Relaxed structures from a DFT study of these cases:
- an O vacancy with 2 N in place of 2 O beside it near the interface of orthorhombic Hf0.5Zr0.5O2(100) on amorphous Al2O3
- an O vacancy near the interface of orthorhombic Hf0.5Zr0.5O2(100) on amorphous Al2O3

They can include metastable forms and reference structures, such as a clean host or a free molecule. Learned potentials proposed many of the starting structures, and made any amorphous part.

A periodic cell (Al54Hf25N2O178Zr25, charge +6), relaxed in HSE06:
284
Lattice="11.3069 0 0 0.0483 11.343 0 0 0 24.4208" pbc="T T T"
O 6.238 1.567 0.118
O 7.12 3.965 0.093
O 3.635 8.178 0.085
O 7.458 8.757 0.15
O 4.511 10.759 0.079
O 1.401 3.409 0.185
O 4.707 4.491 0.249
O 8.658 6.127 0.232
O 8.94 2.171 0.43
O 10.079 10.123 0.354
O 1.834 11.007 0.513
O 11.161 6.5 0.552
Zr 6.444 11.056 0.918
Zr 4.156 6.386 1.045
Zr 1.921 1.65 1.127
Zr 8.869 4.255 1.16
Zr 11.107 8.39 1.204
Hf 1.084 5.07 1.423
Hf 3.257 9.725 1.433
Hf 9.878 0.634 1.519
Hf 5.549 3.016 1.451
Hf 7.546 7.235 1.502
O 3.791 1.812 1.829
O 8.182 10.962 1.978
O 10.646 4.061 2.111
O 1.543 8.612 2.07
O 5.917 6.234 2.277
O 9.465 7.931 2.413
O 0.416 1.147 2.486
O 2.81 5.641 2.527
O 5.091 10.206 2.461
O 7.31 3.408 2.582
O 6.069 1.204 2.715
O 3.862 7.995 2.714
O 1.637 3.39 2.785
O 8.36 5.67 2.807
O 10.6 10.265 2.808
O 0.4 6.384 3.129
O 7.122 8.563 3.12
O 2.659 10.947 3.104
O 9.399 1.777 3.199
O 4.896 3.949 3.217
Zr 4.352 0.631 3.675
Zr 11.147 2.892 3.749
Zr 2.117 7.418 3.745
Zr 8.82 9.67 3.656
Zr 6.595 5.114 3.829
Hf 7.558 1.835 4.05
Hf 9.887 6.371 4.033
Hf 5.335 8.643 4.042
Hf 0.818 10.897 4.039
Hf 3.085 4.076 4.079
O 7.737 11.114 4.642
O 3.212 2.019 4.653
O 10.035 4.348 4.702
O 0.969 8.869 4.652
O 5.506 6.62 4.76
O 0.171 1.27 5.121
O 2.436 5.811 5.119
O 9.227 8.097 5.077
O 4.709 10.379 5.112
O 6.948 3.529 5.21
O 3.55 8.111 5.343
O 5.81 1.294 5.395
O 1.313 3.534 5.389
O 8.086 5.826 5.384
O 10.355 10.375 5.373
O 8.868 2.041 5.816
O 11.144 6.587 5.799
O 6.627 8.86 5.816
O 2.114 11.091 5.81
O 4.367 4.289 5.853
Zr 1.977 1.771 6.337
Zr 4.238 6.349 6.339
Zr 11.009 8.635 6.302
Zr 6.522 10.885 6.333
Zr 8.749 4.079 6.355
Hf 10.001 0.619 6.639
Hf 0.95 5.132 6.64
Hf 5.513 2.866 6.727
Hf 7.758 7.417 6.66
Hf 3.291 9.694 6.659
O 10.565 4.021 7.341
O 1.538 8.617 7.317
O 8.335 10.849 7.303
O 3.778 1.771 7.377
O 6.058 6.331 7.381
O 0.454 1.114 7.731
O 2.711 5.65 7.688
O 9.527 7.947 7.734
O 7.279 3.391 7.815
O 5.057 10.182 7.801
O 3.944 7.902 7.919
O 1.599 3.353 8.01
O 8.447 5.651 7.963
O 10.709 10.166 7.959
O 6.131 1.136 8.079
O 0.387 6.313 8.423
O 2.71 10.838 8.438
O 9.416 1.745 8.475
O 4.926 4.059 8.498
O 7.213 8.531 8.486
Zr 2.115 7.39 8.838
Zr 8.912 9.725 8.933
Zr 4.37 0.544 9.002
Zr 11.088 2.858 8.982
Zr 6.649 5.15 8.975
Hf 3.077 3.983 9.218
Hf 9.883 6.378 9.24
Hf 0.826 10.908 9.211
Hf 5.397 8.527 9.307
Hf 7.616 1.827 9.376
O 3.413 2.066 10.038
O 7.769 11.115 9.977
O 10.177 4.384 10.072
O 5.571 6.533 10.148
O 1.207 8.948 10.127
O 2.41 5.699 10.191
O 0.218 1.234 10.33
O 6.945 3.554 10.417
O 3.5 7.962 10.384
O 9.315 8.136 10.373
O 8.168 5.835 10.509
O 4.753 10.216 10.538
O 10.335 10.437 10.537
O 1.366 3.486 10.663
O 5.856 1.225 10.812
O 2.183 11.127 10.963
O 8.945 2.048 11.115
O 11.115 6.69 11.102
O 6.709 8.769 11.103
O 4.343 4.283 11.268
Zr 1.941 1.681 11.477
Zr 3.925 6.241 11.454
Zr 8.662 4.083 11.62
Zr 11.033 8.782 11.579
Hf 2.989 9.466 11.637
Zr 6.64 10.743 11.606
Hf 0.737 5.104 11.722
Hf 8.022 7.406 11.812
Hf 5.372 2.784 11.985
Hf 10.119 0.644 12.116
O 10.493 4.21 12.705
O 2.246 6 12.697
O 3.602 1.831 12.849
O 4.336 7.774 12.813
O 1.512 8.46 12.784
O 8.45 10.718 12.764
O 0.484 1.681 12.886
O 7.091 3.107 12.936
O 7.963 5.687 12.991
O 11.229 10.348 12.961
O 9.587 8.045 13.091
O 5.6 0.055 13.393
O 2.941 10.459 13.499
O 7.173 8.348 13.606
O 9.528 1.944 13.802
Al 11.046 2.973 13.93
Al 5.648 7.661 13.883
O 1.481 3.764 14.107
Al 1.883 7.111 14.102
Al 8.62 9.465 14.075
Al 1.303 9.932 14.121
Al 3.895 0.348 14.248
Al 2.959 2.843 14.249
Al 8.002 2.594 14.32
O 4.412 3.773 14.29
O 0.248 6.385 14.574
Al 7.622 5.619 14.733
O 5.827 6.105 14.687
Al 10.116 7.361 14.751
Al 6.399 0.061 14.986
O 2.688 1.385 15.145
O 2.735 5.928 15.238
O 1.769 8.509 15.229
O 8.158 4.041 15.323
Al 4.354 5.181 15.28
N 4.711 8.782 15.304
O 10.016 9.056 15.295
O 7.133 1.566 15.368
O 7.65 10.22 15.381
O 10.868 3.773 15.547
Al 0.971 4.947 15.468
O 0.736 10.949 15.489
O 8.752 6.666 15.586
O 4.877 0.109 15.793
N 4.995 8.164 16.17
Al 10.957 10.011 16.497
Al 1.852 0.572 16.551
Al 9.457 3.81 16.586
O 2.886 10.33 16.85
O 4.35 5.033 17.039
Al 2.155 8.779 16.971
Al 7.356 1.901 17.103
Al 8.142 10.169 17.093
O 1.181 5.209 17.239
O 9.1 2.21 17.252
O 9.734 10.859 17.381
O 6.795 6.261 17.451
Al 4.308 11.185 17.503
O 6.438 3.204 17.607
Al 8.642 6.766 17.572
O 7.866 8.518 17.586
O 7.19 0.236 17.723
O 0.533 1.166 17.681
O 9.487 5.095 17.712
Al 2.841 5.776 17.715
O 0.615 9.207 17.737
O 3 1.163 17.838
O 3.007 7.51 17.795
O 5.333 9.501 17.829
Al 5.893 4.771 17.929
Al 6.237 7.937 17.92
O 10.27 7.294 18.064
Al 10.152 1.091 18.259
Al 11.191 5.778 18.43
O 4.999 0.13 19.139
Al 1.705 1.225 19.12
Al 11.245 8.337 19.198
O 1.002 6.922 19.359
Al 6.948 0.144 19.485
O 3.115 5.52 19.474
O 5.566 7.692 19.541
Al 5.018 9.464 19.608
O 10.248 2.184 19.711
O 1.676 2.965 19.718
O 5.846 4.904 19.681
O 8.139 6.642 19.802
O 8.855 0.239 19.88
O 10.773 4.823 19.913
Al 2.655 7.353 19.93
O 3.294 9.144 19.94
O 0.525 11.184 19.954
O 9.837 8.892 20.195
O 6.838 1.681 20.289
O 8.104 3.736 20.307
Al 3.063 3.96 20.305
O 4.441 2.86 20.364
Al 0.095 3.27 20.427
Al 9.072 5.146 20.357
Al 6.415 6.404 20.361
O 6.544 10.066 20.379
O 2.726 0.573 20.46
Al 4.396 1.107 20.482
Al 8.646 2.029 20.589
Al 6.26 3.381 20.581
Al 10.265 10.612 20.647
Al 2.032 10.278 20.728
O 0.92 8.851 20.884
Al 8.944 7.71 21.266
O 2.989 7.202 21.8
O 9.232 6.013 21.853
O 4.986 0.307 21.962
O 2.519 4.327 21.982
O 0.235 2.792 22.121
O 6.311 6.25 22.082
O 7.726 8.678 22.085
Al 6.319 10.32 22.116
O 6.276 3.494 22.35
O 8.784 2.097 22.358
Al 0.285 8.161 22.39
O 2.751 10.15 22.407
O 10.339 10.595 22.383
O 0.458 6.397 22.466
O 5.27 8.905 22.494
Al 2.108 5.921 22.689
Al 3.565 8.603 22.788
Al 1.801 3.001 22.938
O 9.893 8.067 22.941
Al 3.639 0.156 23.131
Al 6.537 7.791 23.116
O 2.748 1.626 23.405
Al 10.217 2.492 23.406
Al 6.056 4.964 23.439
Al 10.115 6.034 23.439
Al 8.839 9.607 23.419
O 7.454 10.9 23.361
Al 7.386 2.464 23.468
O 0.838 8.976 23.819
Al 0.269 10.717 23.793
O 10.087 4.233 23.851
O 11.161 1.128 24.238
O 2.426 5.847 24.401
O 5.964 6.675 24.363

A periodic cell (Al54Hf25N2O178Zr25, charge +5, net moment 1 μB), relaxed in HSE06:
284
Lattice="11.3069 0 0 0.0483 11.343 0 0 0 24.4208" pbc="T T T"
O 6.224 1.566 0.125
O 7.112 3.965 0.1
O 3.621 8.175 0.092
O 4.494 10.761 0.083
O 1.409 3.402 0.2
O 7.462 8.742 0.155
O 4.695 4.487 0.25
O 8.652 6.122 0.252
O 8.924 2.169 0.444
O 10.067 10.121 0.374
O 1.81 11.002 0.532
O 11.155 6.501 0.571
Zr 6.424 11.056 0.921
Zr 1.906 1.64 1.145
Zr 4.141 6.384 1.052
Zr 8.853 4.253 1.181
Zr 11.09 8.39 1.226
Hf 1.074 5.065 1.435
Hf 3.239 9.724 1.441
Hf 9.859 0.632 1.54
Hf 5.531 3.016 1.462
Hf 7.533 7.23 1.517
O 3.775 1.811 1.834
O 8.16 10.958 1.985
O 10.635 4.058 2.114
O 1.523 8.616 2.091
O 5.903 6.22 2.271
O 9.449 7.929 2.434
O 0.398 1.147 2.505
O 2.793 5.644 2.538
O 5.071 10.207 2.465
O 7.289 3.41 2.59
O 6.049 1.204 2.723
O 3.84 7.999 2.725
O 1.617 3.395 2.801
O 8.342 5.67 2.82
O 10.574 10.267 2.831
O 0.384 6.384 3.149
O 7.099 8.558 3.132
O 2.638 10.948 3.114
O 9.376 1.78 3.208
O 4.872 3.945 3.224
Zr 4.33 0.633 3.691
Zr 8.796 9.669 3.678
Zr 11.129 2.895 3.767
Zr 6.568 5.122 3.844
Zr 2.099 7.42 3.768
Hf 7.534 1.838 4.061
Hf 3.063 4.084 4.097
Hf 9.867 6.375 4.053
Hf 5.309 8.648 4.059
Hf 0.796 10.899 4.062
O 3.175 2.021 4.649
O 10 4.346 4.693
O 5.445 6.617 4.733
O 0.955 8.867 4.679
O 7.719 11.116 4.654
O 0.14 1.277 5.132
O 2.407 5.82 5.144
O 9.206 8.103 5.099
O 4.677 10.384 5.12
O 6.919 3.535 5.214
O 5.789 1.294 5.394
O 1.289 3.549 5.409
O 8.072 5.835 5.385
O 3.533 8.114 5.375
O 10.341 10.374 5.395
O 8.837 2.045 5.822
O 11.111 6.586 5.828
O 6.598 8.858 5.823
O 2.075 11.095 5.824
O 4.329 4.293 5.857
Zr 10.991 8.636 6.342
Zr 6.491 10.887 6.35
Zr 1.945 1.784 6.351
Zr 8.726 4.09 6.361
Zr 4.224 6.352 6.366
Hf 9.96 0.62 6.657
Hf 5.483 2.869 6.731
Hf 0.936 5.15 6.676
Hf 7.745 7.424 6.678
Hf 3.24 9.694 6.688
O 3.751 1.756 7.334
O 10.544 4.033 7.318
O 6.07 6.277 7.284
O 8.304 10.838 7.317
O 1.504 8.592 7.361
O 0.419 1.135 7.742
O 2.696 5.672 7.731
O 7.264 3.393 7.811
O 9.509 7.953 7.772
O 5.018 10.196 7.8
O 1.563 3.385 8.042
O 8.432 5.675 7.983
O 3.892 7.933 7.982
O 10.67 10.176 7.98
O 6.1 1.149 8.084
O 2.66 10.843 8.442
O 9.384 1.751 8.476
O 4.898 4.035 8.479
O 0.362 6.325 8.482
O 7.175 8.537 8.485
Zr 2.103 7.39 8.936
Zr 4.32 0.579 9.005
Zr 11.033 2.905 8.993
Zr 6.637 5.141 8.956
Zr 8.876 9.706 8.969
Hf 3.054 4.043 9.244
Hf 0.768 10.972 9.221
Hf 9.848 6.375 9.308
Hf 5.358 8.6 9.322
Hf 7.588 1.846 9.392
O 5.447 6.544 9.849
O 3.311 2.085 9.973
O 9.989 4.358 9.989
O 7.739 11.133 9.977
O 1.226 8.986 10.182
O 0.138 1.31 10.349
O 2.425 5.742 10.266
O 6.907 3.567 10.439
O 9.269 8.105 10.436
O 4.684 10.312 10.518
O 10.323 10.432 10.545
O 8.064 5.844 10.579
O 3.574 8.007 10.577
O 1.318 3.591 10.732
O 5.822 1.264 10.802
O 2.094 11.253 10.904
O 8.88 2.043 11.14
O 6.672 8.832 11.104
O 4.303 4.24 11.191
O 11.182 6.663 11.174
Zr 1.897 1.78 11.486
Zr 4.169 6.218 11.453
Zr 10.973 8.764 11.622
Hf 2.851 9.597 11.583
Zr 6.606 10.773 11.611
Zr 8.688 4.107 11.661
Hf 0.953 5.215 11.918
Hf 7.869 7.359 11.93
Hf 5.418 2.819 11.982
Hf 10.088 0.665 12.112
O 5.83 6.674 12.47
O 10.572 4.213 12.627
O 3.591 1.915 12.822
O 2.558 6.19 12.792
O 1.499 8.533 12.839
O 8.422 10.753 12.764
O 0.478 1.663 12.919
O 7.102 3.166 12.981
O 11.137 10.352 12.992
O 8.22 5.651 13.141
O 9.587 8.056 13.111
N 4.302 8.842 13.213
O 5.588 0.175 13.376
O 2.774 10.678 13.461
O 9.527 1.985 13.784
O 7.265 8.394 13.784
Al 11.053 3.004 13.878
O 1.513 3.89 13.944
Al 5.915 7.406 14.033
N 4.135 8.13 14.128
Al 8.68 9.516 14.096
Al 1.23 9.993 14.142
Al 3.864 0.444 14.221
Al 2.974 2.935 14.203
Al 2.007 7.201 14.207
Al 8.006 2.585 14.344
O 4.437 3.842 14.274
O 0.331 6.392 14.501
Al 10.162 7.361 14.73
Al 7.782 5.533 14.85
Al 6.393 0.069 14.974
O 6.009 6.004 15.042
O 2.688 1.513 15.156
O 1.684 8.565 15.306
O 10.059 9.049 15.325
O 7.106 1.585 15.393
O 8.263 3.959 15.415
Al 4.426 5.16 15.376
O 2.757 5.89 15.371
O 7.732 10.323 15.389
O 10.973 3.747 15.533
Al 1.016 4.98 15.471
O 0.704 11.012 15.519
O 4.848 0.089 15.738
O 8.883 6.623 15.671
Al 1.859 0.629 16.542
Al 11.011 9.982 16.541
Al 9.584 3.747 16.634
O 2.854 10.364 16.835
Al 2.212 8.785 17.018
Al 7.41 1.893 17.12
O 4.38 4.964 17.115
Al 8.189 10.166 17.09
O 9.164 2.156 17.277
O 1.173 5.202 17.265
O 9.786 10.818 17.445
Al 4.316 11.144 17.438
O 6.846 6.247 17.527
Al 8.692 6.75 17.606
O 7.9 8.514 17.579
O 7.225 0.221 17.736
O 0.566 1.203 17.703
O 6.502 3.186 17.676
O 9.556 5.053 17.744
Al 2.856 5.746 17.696
O 5.281 9.379 17.685
O 3.04 1.178 17.826
O 3.018 7.477 17.832
O 0.663 9.194 17.799
Al 6.266 7.926 17.892
Al 5.938 4.75 17.975
O 10.299 7.276 18.131
Al 10.204 1.047 18.311
Al 11.219 5.764 18.486
O 5.001 0.046 19.087
Al 1.751 1.232 19.112
Al 11.272 8.327 19.247
O 1.023 6.91 19.428
Al 6.997 0.109 19.492
O 3.127 5.489 19.47
O 5.584 7.687 19.525
Al 5.015 9.452 19.507
O 10.253 2.17 19.744
O 1.69 2.951 19.743
O 5.854 4.894 19.722
O 8.162 6.625 19.834
O 8.866 0.218 19.922
Al 2.712 7.317 19.891
O 3.296 9.129 19.918
O 10.789 4.807 19.969
O 0.523 11.2 19.955
O 9.838 8.879 20.221
O 6.832 1.646 20.294
O 8.11 3.713 20.33
Al 3.084 3.941 20.313
O 6.54 10.028 20.347
O 2.755 0.549 20.44
Al 4.434 1.063 20.437
O 4.454 2.824 20.352
Al 9.082 5.124 20.397
Al 6.428 6.408 20.365
Al 0.108 3.246 20.456
Al 8.651 2.007 20.611
Al 6.266 3.358 20.592
Al 2.046 10.268 20.721
Al 10.289 10.589 20.674
O 0.893 8.89 20.919
Al 8.949 7.697 21.285
O 3 7.195 21.793
O 5 0.28 21.938
O 9.23 6.001 21.889
O 2.533 4.318 21.991
O 6.32 6.247 22.09
O 7.724 8.676 22.089
Al 6.329 10.282 22.092
O 0.243 2.782 22.151
O 8.783 2.09 22.379
O 6.271 3.481 22.359
Al 0.283 8.163 22.414
O 2.761 10.142 22.404
O 10.334 10.599 22.41
O 0.459 6.401 22.486
O 5.276 8.892 22.517
Al 2.112 5.92 22.685
Al 3.571 8.595 22.788
Al 1.815 2.996 22.955
O 9.888 8.065 22.96
Al 3.655 0.153 23.111
Al 6.541 7.782 23.129
O 2.749 1.61 23.408
Al 10.215 2.491 23.428
Al 6.049 4.959 23.444
Al 8.832 9.606 23.434
O 7.439 10.887 23.362
Al 7.382 2.46 23.485
Al 10.115 6.029 23.465
O 0.83 8.977 23.843
Al 0.258 10.716 23.817
O 10.086 4.228 23.873
O 11.149 1.128 24.264
O 2.417 5.841 24.403
O 5.95 6.671 24.368

A periodic cell (Al54Hf25N2O178Zr25, charge +5, net moment 1 μB), relaxed in HSE06:
284
Lattice="11.3069 0 0 0.0483 11.343 0 0 0 24.4208" pbc="T T T"
O 6.224 1.568 0.124
O 7.112 3.966 0.099
O 3.622 8.177 0.09
O 7.467 8.738 0.147
O 4.494 10.761 0.081
O 1.407 3.402 0.202
O 4.696 4.488 0.247
O 8.653 6.122 0.248
O 8.923 2.17 0.441
O 10.067 10.12 0.368
O 1.81 11.002 0.528
O 11.155 6.501 0.567
Zr 6.424 11.06 0.919
Zr 4.143 6.386 1.049
Zr 1.907 1.639 1.144
Zr 8.854 4.254 1.178
Zr 11.092 8.39 1.221
Hf 1.075 5.067 1.435
Hf 3.24 9.726 1.439
Hf 9.86 0.632 1.536
Hf 5.532 3.02 1.46
Hf 7.535 7.232 1.513
O 3.777 1.815 1.832
O 8.161 10.958 1.98
O 10.636 4.059 2.112
O 1.524 8.617 2.086
O 5.905 6.221 2.267
O 9.45 7.932 2.429
O 0.398 1.15 2.502
O 2.795 5.647 2.537
O 5.073 10.211 2.463
O 7.291 3.413 2.589
O 6.05 1.208 2.721
O 3.843 8.002 2.721
O 1.618 3.398 2.802
O 8.344 5.673 2.818
O 10.575 10.27 2.825
O 0.385 6.386 3.145
O 7.1 8.56 3.127
O 2.639 10.954 3.108
O 9.377 1.781 3.205
O 4.874 3.949 3.223
Zr 4.331 0.639 3.688
Zr 8.797 9.672 3.674
Zr 11.128 2.899 3.765
Zr 6.571 5.125 3.842
Zr 2.101 7.424 3.764
Hf 7.535 1.843 4.061
Hf 3.065 4.088 4.097
Hf 9.869 6.378 4.051
Hf 5.311 8.653 4.055
Hf 0.797 10.904 4.058
O 3.18 2.026 4.65
O 7.717 11.119 4.648
O 10.001 4.35 4.692
O 5.45 6.623 4.73
O 0.954 8.872 4.673
O 0.142 1.282 5.13
O 2.41 5.825 5.142
O 9.207 8.107 5.095
O 4.679 10.39 5.117
O 6.921 3.54 5.214
O 5.792 1.3 5.396
O 1.292 3.553 5.409
O 8.074 5.839 5.384
O 3.533 8.121 5.364
O 10.34 10.38 5.388
O 8.838 2.05 5.819
O 11.114 6.59 5.823
O 6.599 8.864 5.821
O 2.078 11.102 5.816
O 4.332 4.298 5.857
Zr 10.992 8.641 6.335
Zr 6.492 10.893 6.347
Zr 1.95 1.789 6.35
Zr 8.726 4.094 6.363
Zr 4.227 6.36 6.36
Hf 9.963 0.627 6.652
Hf 5.484 2.876 6.735
Hf 0.939 5.154 6.675
Hf 7.746 7.428 6.675
Hf 3.245 9.703 6.681
O 3.753 1.762 7.34
O 10.547 4.036 7.316
O 6.07 6.285 7.286
O 8.306 10.846 7.309
O 1.507 8.604 7.352
O 0.423 1.142 7.738
O 2.701 5.681 7.73
O 7.265 3.4 7.812
O 9.51 7.958 7.765
O 5.021 10.206 7.801
O 1.573 3.394 8.047
O 8.431 5.679 7.983
O 3.902 7.94 7.959
O 10.673 10.183 7.969
O 6.097 1.157 8.089
O 2.663 10.852 8.431
O 9.388 1.756 8.474
O 4.901 4.048 8.481
O 0.363 6.33 8.472
O 7.177 8.544 8.484
Zr 2.11 7.398 8.92
Zr 4.319 0.586 9.011
Zr 11.042 2.907 8.99
Zr 6.632 5.153 8.961
Zr 8.878 9.715 8.959
Hf 0.77 10.976 9.213
Hf 3.061 4.066 9.257
Hf 9.851 6.379 9.302
Hf 5.358 8.61 9.315
Hf 7.59 1.851 9.389
O 5.451 6.565 9.862
O 3.351 2.111 9.996
O 10.008 4.363 9.992
O 7.737 11.134 9.965
O 1.215 8.996 10.177
O 0.148 1.31 10.349
O 2.419 5.761 10.268
O 6.904 3.574 10.435
O 9.257 8.113 10.426
O 3.55 8.021 10.52
O 4.681 10.309 10.532
O 10.318 10.443 10.532
O 8.074 5.836 10.578
O 1.335 3.581 10.723
O 5.833 1.27 10.816
O 2.116 11.258 10.879
O 8.882 2.049 11.132
O 6.654 8.83 11.124
O 4.303 4.303 11.204
O 11.168 6.667 11.154
Zr 1.916 1.772 11.489
Zr 4.167 6.292 11.484
Zr 10.958 8.771 11.609
Hf 2.835 9.59 11.578
Zr 6.614 10.781 11.61
Zr 8.697 4.106 11.661
Hf 0.947 5.215 11.876
Hf 7.876 7.353 11.926
Hf 5.408 2.857 11.959
Hf 10.098 0.675 12.103
O 5.869 6.63 12.488
O 10.588 4.213 12.62
O 3.609 1.915 12.822
O 2.516 6.199 12.787
O 1.456 8.522 12.831
O 8.429 10.759 12.76
O 0.488 1.67 12.914
O 7.093 3.166 12.975
O 11.135 10.364 12.981
O 8.246 5.641 13.15
O 9.606 8.047 13.098
N 4.13 8.525 13.173
O 5.572 0.083 13.386
O 2.757 10.68 13.427
O 9.531 1.994 13.767
O 7.314 8.37 13.769
Al 11.062 3.006 13.878
O 1.521 3.881 13.976
Al 5.953 7.401 14.037
Al 8.695 9.521 14.086
Al 1.234 9.993 14.127
Al 3.861 0.404 14.225
Al 2.983 2.916 14.213
Al 1.904 7.172 14.186
Al 8.002 2.574 14.331
O 4.43 3.844 14.285
N 4.518 8.634 14.271
O 0.29 6.378 14.535
Al 10.12 7.345 14.729
Al 7.772 5.512 14.851
Al 6.385 0.039 14.98
O 5.999 6.002 15.05
O 2.68 1.486 15.146
O 2.761 5.935 15.338
O 1.765 8.561 15.266
O 10.065 9.035 15.316
O 7.114 1.558 15.374
O 8.251 3.939 15.416
Al 4.409 5.171 15.373
O 7.733 10.3 15.388
O 10.961 3.738 15.537
Al 1.011 4.961 15.478
O 0.705 10.991 15.516
O 8.855 6.612 15.682
O 4.849 0.12 15.756
Al 1.855 0.62 16.542
Al 11.007 9.972 16.538
Al 9.572 3.734 16.636
O 2.851 10.368 16.846
Al 2.234 8.777 16.997
Al 7.399 1.883 17.103
O 4.359 4.96 17.111
Al 8.183 10.153 17.093
O 9.153 2.144 17.279
O 1.185 5.194 17.262
O 9.783 10.802 17.445
Al 4.312 11.154 17.442
O 6.829 6.239 17.532
Al 8.677 6.74 17.623
O 7.891 8.504 17.585
O 7.22 0.213 17.73
O 0.557 1.193 17.7
O 6.489 3.176 17.657
O 9.552 5.042 17.746
Al 2.855 5.747 17.721
O 5.278 9.383 17.69
O 3.033 1.186 17.825
O 3.03 7.477 17.837
O 0.67 9.164 17.769
Al 6.252 7.921 17.888
Al 5.923 4.739 17.968
O 10.294 7.266 18.128
Al 10.195 1.036 18.313
Al 11.217 5.756 18.48
O 4.999 0.052 19.089
Al 1.745 1.231 19.108
Al 11.275 8.318 19.233
O 1.026 6.901 19.415
Al 6.99 0.111 19.485
O 3.13 5.49 19.486
O 5.583 7.686 19.527
Al 5.017 9.451 19.508
O 10.255 2.166 19.744
O 1.689 2.951 19.742
O 5.853 4.885 19.716
O 8.164 6.618 19.821
O 8.868 0.216 19.91
Al 2.708 7.323 19.9
O 3.3 9.13 19.923
O 0.521 11.186 19.946
O 10.791 4.804 19.967
O 9.845 8.873 20.213
O 6.835 1.645 20.293
O 8.11 3.71 20.327
Al 3.083 3.938 20.319
O 6.539 10.031 20.346
O 2.747 0.549 20.439
Al 4.426 1.063 20.439
O 4.452 2.822 20.356
Al 9.083 5.12 20.392
Al 6.427 6.401 20.356
Al 0.108 3.244 20.456
Al 8.652 2.005 20.607
Al 6.266 3.354 20.592
Al 2.045 10.265 20.719
Al 10.286 10.583 20.666
O 0.903 8.876 20.909
Al 8.951 7.695 21.278
O 2.999 7.195 21.797
O 4.996 0.281 21.938
O 9.229 6 21.882
O 2.533 4.316 21.995
O 0.243 2.78 22.15
O 6.323 6.244 22.082
O 7.726 8.675 22.081
Al 6.326 10.285 22.091
O 8.783 2.087 22.375
O 6.272 3.48 22.358
Al 0.284 8.16 22.408
O 2.758 10.142 22.403
O 10.336 10.595 22.402
O 0.459 6.397 22.483
O 5.277 8.892 22.514
Al 2.112 5.919 22.687
Al 3.571 8.596 22.787
Al 1.812 2.995 22.957
O 9.89 8.063 22.953
Al 3.651 0.152 23.111
Al 6.543 7.78 23.121
O 2.748 1.61 23.408
Al 10.213 2.49 23.425
Al 6.05 4.959 23.441
Al 8.831 9.602 23.429
O 7.438 10.886 23.359
Al 7.383 2.461 23.484
Al 10.115 6.028 23.46
O 0.83 8.975 23.837
Al 0.258 10.715 23.812
O 10.085 4.228 23.869
O 11.147 1.126 24.26
O 2.417 5.841 24.404
O 5.95 6.67 24.361
